DFT results

a free-standing (0001) film of 6 cation layers cut from wurtzite (P63mc) GaN, 2×2 cell, with 1 × (OH⁻ added on the positive face and H⁺ added on the negative face) per 35 Å² cell by r2SCAN+rVV10 (remark: not checked against measurements; without spin, though a triplet is lower in r2SCAN+rVV10; it may have no barrier to the lower form; only metastable) => average bond length of 4-fold coordinated N at the positive polar surface 1.97 Å, average Bader charge on N atoms bonded to 4 cations at the positively polarized surface -1.58 e, ⟨d(M–OH)⟩ for μ_2-OH on the P+ face 2.05 Å, ⟨q_Bader⟩ for OH coordinated by 2 cations on the positive polar face -0.71 e
near-interface Si dangling bond with three Si back-bonds at SiO₂/Si(001), 0.7 Å into the Si from interface 2, total charge +1, reaction: Si-H → bare Si + H on a nearby anion by HISS + transition-state theory with a kT/h prefactor (remark: one path at one site in one model; the same calculation in HSE06 missed its lab check) => log10 kr (s⁻¹, ZPE-corrected, T = 125 °C) 7.7, log10 kr (s⁻¹, ZPE-corrected, T = 400 °C) 10.0
zinc blende ZnS, P_S, net spin moment: 1 μB for charge +2, 0 μB for charge +1 by HSE06 (remark: one charge is never the lowest (negative U); such energies were too low in their lab check) => vertical transition energy for radiative electron capture, initial charge state +2 2.61 eV, vertical photoionization energy for hole emission from charge state +2 0.77 eV
Si₀.₅Ge₀.₅(100)-2×1 capped with one Cl per dimer atom, etch step Cl(g) → Cl (on its neighbour Si), with none of the surface's bonds parted (the first reaction of Cl• near the Si-Si back bond of (*GeCl)(*Si)2SiCl), near the site: one Si atom starts bonded to Si at 2.35, Ge at 2.38, Ge at 2.40, Ge at 2.40 Å, 1.22 nm² cell by rev-vdW-DF2//r2SCAN+rVV10 (remark: r2SCAN+rVV10 missed its lab check on barriers; another bond may react more easily; its electronic state is in doubt; one random arrangement of the alloy; semilocal DFT tends to lower or remove radicals' barriers; the etchant has already bound at the start; the saddle may be that of another motion) => ETS − EIS -0.01 eV
near-interface V_O, amorphous SiO₂ on 1L MoS₂, 4.5 Å into the amorphous SiO2 from interface 1, total charge 0, reaction: Si-Si + H2O → Si-OH + H-Si by HISS (remark: one path at one site in one model; may include a change elsewhere in the stack; the reactants have a lower arrangement; the products have a lower arrangement; not checked against measurements) => energy of reaction (final minus initial state) -0.74 eV
gas-phase ligand exchange between MoH₃Cl₂ and BH₃ to form MoH₄Cl and BH₂Cl by collision-limit rate theory on PW6B95-D3(BJ)//ωB97X-D3(BJ) (remark: not checked against measurements; no saddle was found, and the real rate may be far lower; the pair may lose H2 instead) => upper bound on log10 k_HPL at 100 °C (k in cm³/molecule/s) -16.5, upper bound on log10 k_HPL at 200 °C (k in cm³/molecule/s) -14.8, upper bound on log10 k_HPL at 300 °C (k in cm³/molecule/s) -13.6, upper bound on log10 k_HPL at 400 °C (k in cm³/molecule/s) -12.8
Zn adatom at a close-packed Al(100) step by r2SCAN+rVV10 (remark: this method missed its lab check on barriers) => diffusion barrier for hops on the terrace above the step 0.716 eV, barrier to adatom hopping along the ascending step edge, on the lower terrace side 0.415 eV, E_hop for descent over the step (from the upper edge) 0.789 eV, Ehrlich–Schwöbel barrier via hopping (saddle-point energy at the step minus that on the terrace) 0.059 eV, energy barrier for an adatom at the upper step edge to descend by exchange with a step-edge atom 0.609 eV, excess energy of the exchange-descent transition state over the terrace-diffusion transition state -0.121 eV
bare Pt(111), surface Pt atom (bonded to 9 Pt, and to C of the adsorbate; 0.2 Å above the adsorbate-free surface's top heavy atom) beside the adsorbed product of the step AlMe2(OiPr) → AlMe(OiPr)* + Me*, coverage 0.94 per nm² by r2SCAN on r2SCAN+rVV10 geometries (remark: the program warned about the relaxation's electronic state; the product may have lower forms) => initial-state Bader charge of Pt (no core hole) 0.07 e, Bader atomic charge q(Pt) in the core-hole final state, hole charge counted 0.09 e